Calculated properties

| Crystal | Space group | Case | Method | Remark | Result |
|---|---|---|---|---|---|
| the gas-phase reaction GeMe3(OSiH3) → GeMe3 + OSiH3 | - | - | CCSD(T)//PBE0-D3(BJ) | not checked against measurements | bond dissociation enthalpy at 298 K 477.2 kJ/mol |
| amorphous SiO2 surface with an OH density of 4.1 nm⁻² | - | reaction Ru(tmm)(CO)3 → Ru(tmm)(CO)2* + CO (Ru(tmm)(CO)3 = tricarbonyl(trimethylenemethane)ruthenium) at a full inhibitor layer of 1,3-dimethylimidazol-2-ylidene (bound by IMe + H* → C5H9N2*; 0.7 per nm²), 1.45 nm² surface unit cell | HSE06-D3(BJ)//r2SCAN+rVV10 | not checked against measurements; from a constrained structure, not a true saddle; one patch of a glass that a learned potential made; the slab has a lower form | transition-state energy (relative to the separated reactants) 1.02 eV; activation barrier (from the adsorbed state) 1.75 eV; shift of the transition-state energy by the inhibitor (inhibited less uninhibited surface, each at its best site) 0.07 eV |
| interstitially incorporated N2 molecule in amorphous indium-gallium oxide (In:Ga molar ratio of 1:5) | - | next to a void, where at charge 0 it settles as molecular N2, both N atoms lacking metal bonds, Fermi level at the bottom of the conduction band, N2 gas as the reference state | HSE06 (relaxed in HSE06) | a learned potential made the glass; not checked against measurements; without dispersion; one site in one model | formation energy (charge 0) 1.40 eV |
| amorphous indium-zinc oxide (5:1 In:Zn) | - | O atom (neighbours In at 2.06 Å (which has 6 O), In at 2.09 Å (5 O), In at 2.11 Å (6 O); 2.67 Å from the defect) at an O vacancy holding one H (charge -1; as H on metal; the missing O was bonded to 3 In; nearest metals In at 1.9 Å, In at 2.0 Å, In at 2.4 Å, In at 2.7 Å and Zn at 4.0 Å) | HSE06 on r2SCAN geometries | such values missed their lab check; a learned potential made the glass; the structure isn't a minimum in HSE06; it may ionize in a larger cell; metals trap two of the electrons, and in HSE06 such forms are almost never as stable as charge +1 | quadrupole coupling C_Q of ¹⁷O 4.09 MHz; field-gradient asymmetry η 0.56 |
| pre-reaction complex of the gas-phase oxidative addition CuI + SiH2Cl2 → Cu(SiH2Cl)ClI | - | in the singlet electronic state | PBE0-D3(BJ)//ωB97X-D3(BJ) | not checked against measurements | enthalpy at 298 K relative to the separated reactants -78.0 kJ/mol |
| diamond cubic Si | #227 | single vacancy (VSi), total magnetization (μB): 1 for q = +1, 0 for q = 0 | DD-r2SCAN | the spin is unsure; a lower electronic state was found; may be wrong, to judge by measurements; from an extrapolated curve; such barriers missed their lab check, and real ones can be far lower | classical capture barrier from the configuration-coordinate curves (electron capture at charge +1) 0.22 eV; Marcus capture barrier (electron capture at charge +1) 0.14 eV; classical capture barrier from the configuration-coordinate curves (hole capture at charge 0) 0.01 eV; Marcus capture barrier (hole capture at charge 0) 0.02 eV |
| antipolar orthorhombic (Pbca) ZrO2 with Ge on 6.25% of the cation sites | - | clamped to the polar phase's (111) plane at +2% biaxial strain, in its own lowest orientation, one quasi-random Zr30Ge2O64 cell | r2SCAN | not checked against measurements | shortest edge of the pseudocubic cell 5.091 Å; middle edge of the pseudocubic cell 5.110 Å; longest edge of the pseudocubic cell 5.306 Å |
| wurtzite Al0.67Sc0.33N(0001) film sandwiched between two Al(111) electrodes under short-circuit boundary conditions | - | 8 cation planes thick, ordered alloy with zigzag chains of the rarer cation, fcc Al strained to fit the film, abrupt single-domain model, with 1/3 N removed and 1/3 O added for each outermost cation at its top interface, polarized toward the top interface | r2SCAN+rVV10 | not checked against measurements; an electrode reconstructed | out-of-plane electric field in the film (negative if it opposes the polarization) -2.8 MV/cm |
| β-Si3N4 | - | gallium on the silicon site (GaSi), charge 0, spin 1/2, about Cs symmetry, nucleus: Si with 4 N at 1.72 to 1.74 Å, 4.22 Å from the atom with the most spin, mean of 2 alike | PBEsol on HSE06 geometries | - | net spin on the atom (in its Voronoi cell) 0.000 electrons |
| gaseous AlCl3 | - | 10 Pa diluted in 100 Pa N2 | unimolecular rate theory on r2SCAN-D4//PBE0-D3(BJ) | the same calculation in ωB97M-V missed its lab check on main-group rates; faster routes may be missing | log10 of an upper bound on the total one-step unimolecular decomposition rate in s⁻¹ (100 °C) -54.4; log10 of an upper bound on the total one-step unimolecular decomposition rate in s⁻¹ (200 °C) -38.8; log10 of an upper bound on the total one-step unimolecular decomposition rate in s⁻¹ (300 °C) -29.1; log10 of an upper bound on the total one-step unimolecular decomposition rate in s⁻¹ (400 °C) -23.0 |
| a shorted capacitor of polar (Pca21) Hf0.5Zr0.5O2 (001) between W(110) electrodes | - | 8 cation planes thick, ordered alloy, bcc W strained to fit the film, abrupt single-domain model, polarization counted from cubic fluorite, with Al in place of all the outermost cations and 1/2 O removed for each outermost cation at its top interface, polarized toward the top interface | PBEsol with a finer k-mesh on r2SCAN+rVV10 geometries | the same calculation in HSE06 missed its lab check | electron barrier (interface that the polarization points away from) 1.38 eV; electron barrier (interface that the polarization points toward) 1.27 eV; hole barrier (interface that the polarization points away from) 2.67 eV; hole barrier (interface that the polarization points toward) 2.77 eV |
| IrAl intermetallic | #221 | V substituting for Al at the (110) antiphase boundary, R = 1/2[1-11], after in-plane sliding away from the ideal structure | PBEsol on r2SCAN geometries | not checked against measurements; the guest's magnetic state differs between sites | segregation energy (on the site nearest the fault plane, negative if bound) -0.628 eV |
| anatase TiO2 with 1 Si for Ti in 8 formula units | - | (101) film at +2% biaxial strain, space group Cm | HSE06 on r2SCAN+rVV10 geometries | not checked against measurements | calculated band gap 3.39 eV |
| amorphous HfO2 | - | reaction Hf-O + H2 → Hf-H + H-O of one molecule with one Hf-O bond, at one 1.91 Å bond picked for a low product, with the attacked Hf bonded to 6 O, and the leaving O to 2 Hf at an angle of 140° to the bond | r2SCAN on r2SCAN+rVV10 geometries | barely checked against measurements; a learned potential made the glass; other bonds change too; probably about 0.2 eV too low, to judge by coupled cluster on molecules; the search is unsure in glasses with a metal; includes the molecule's move from another atom, where it may react more easily; the attacked bond doesn't fully break | activation barrier (from the molecule's lowest state beside the bond) 0.86 eV |
| H2 adsorbate on a Mo/Si-terminated (110) slab of tetragonal MoSi2 | - | - | optB88-vdW//rev-vdW-DF2 | the same calculation in rev-vdW-DF2 missed its lab check on binding energies | harmonic free energy of adsorption at 10 Pa (200 °C) 0.42 eV; harmonic free energy of adsorption at 10 Pa (300 °C) 0.62 eV; harmonic free energy of adsorption at 10 Pa (400 °C) 0.81 eV |
| a parallel bilayer of GaS midway between AbbA BccB and AbbA CaaC stacking | - | sites lettered from the bottom, anions in capitals, in an applied vertical field D/ε0, positive upward, atoms held fixed | rev-vdW-DF2 | not checked against measurements | energy relative to AbbA BccB stacking at 2 V/nm 13.11 meV per unit cell |
| bare Mo(110) slab | - | recoil ejection of Mo from the surface, topmost Mo, 10-fold coordinated to Mo atoms of the surface, recoiling along the outward normal with an initial 8.041 eV, lateral cell area 0.84 nm², 0 K, single MD trajectory | r2SCAN molecular dynamics | - | greatest force pulling the Mo back 2.94 eV/Å; rise of the Mo at the greatest force 0.74 Å; angle of its flight from the normal (as the Mo comes clear) 0 degrees; kinetic energy of its lateral motion (as the Mo comes clear) 0.00 eV; kinetic energy of the slab (as the Mo comes clear) 0.21 eV; largest displacement in the slab (as the Mo comes clear) 0.15 Å |
| non-polar orthorhombic (Pbcn) HfO2 with Al on 6.25% of the cation sites, Ti on 3.12% of the cation sites and compensating vacancies on 1.56% of the O sites | - | stress-free, one quasi-random Hf29Al2TiO63 cell | r2SCAN+rVV10 | - | effective coordination number of O 2.9; mean bond length of O 2.058 Å |
| SiC (polytype 3C, space group F-43m, dopant As, Si-site dopant occupancy 6.25%, concentration 3.0×10²¹ cm⁻³) | - | periodically doped with neutral impurities, r2SCAN cell parameters from before doping, excluding SOC | LAK on r2SCAN geometries | the same calculation in HSE06 missed its lab check | calculated change in the band gap (undoped host with as many electrons in jellium) -0.103 eV; optical effective mass (undoped host with as many electrons in jellium) 0.414 m_e; unscreened plasma energy (undoped host with as many electrons in jellium) 3.17 eV |
| amorphous-phase Ga2O3 | - | O atom (bonded to 3 Ga; 3.36 Å from the defect) at an O vacancy holding one H (charge -1; as H on metal; the missing O was bonded to 4 Ga; nearest metals Ga at 1.9 Å, Ga at 2.1 Å, Ga at 2.2 Å, Ga at 2.3 Å and Ga at 3.2 Å) | r2SCAN | not checked against measurements; a learned potential made the glass; metals trap two of the electrons, and in HSE06 such forms are almost never as stable as charge +1; without the cell's charged background, about 0.2 eV higher per unit of positive charge; with the core hole its sign may differ | initial-state O 1s binding-energy shift (relative to its element's mean in the defect-free film) -0.07 eV; initial-state O 1s binding-energy shift (relative to the same atom without the defect) 0.22 eV |
| calcium-doped Hf0.5Zr0.5O2 in the polar Pca2_1 phase, Ca on 3.12% of cation sites with compensating V_O on 1.56% of O sites | - | (111) film, +3% biaxial strain, Zr16Hf15CaO63 SQS cell, single domain, axis 1 = long axis, axis 3 ∥ P (fluorite reference) | LDA | not checked against measurements | piezoelectric constant d33,f of a clamped film (along its normal) 2.54 pm/V |
| monoclinic HfO2(001) between TiN(111) electrodes | - | Hf atom (bonded to 4 O at 1.99 to 2.26 Å and 1 Ti at 3.10 Å; 2.5 Å into the monoclinic HfO2(001) from the electrode's outer plane) in a stack | r2SCAN | one small model of the interface | Bader charge of Hf (ground state) 1.51 e; gain of electrons on the atom with a core hole (in the bands within about 1 eV of the Fermi level) 0.53 |
| elementary step CH3C(N)NC(CH2)CH2* + * → CH2C(CH2)N* + CH3CN* on Cu(111) | - | - | harmonic transition-state theory on optB88-vdW//rev-vdW-DF2 | the same calculation in rev-vdW-DF2 missed its lab check on barriers | log10 of the forward rate constant in s⁻¹ (200 °C) 0.6; log10 of the forward rate constant in s⁻¹ (300 °C) 2.9; log10 of the forward rate constant in s⁻¹ (400 °C) 4.5; log10 of the backward rate constant in s⁻¹ (300 °C, per site at unit coverages) 9.4 |
| TiO2 (anatase, 8 f.u.) with Ti partially replaced by 1 In and 1 Ta | - | most stable of the configurations tested, unstressed P-42m structure, axes as in ideal anatase with a ≤ b, single-domain constant-strain values at 0 K | LDA | the same calculation in r2SCAN+rVV10 missed its lab check; functionals disagree over twofold along one direction; functionals disagree on whether it's polar; its symmetry isn't settled | lowest principal static permittivity 20.2; middle principal static permittivity 86.1; highest principal static permittivity 86.1 |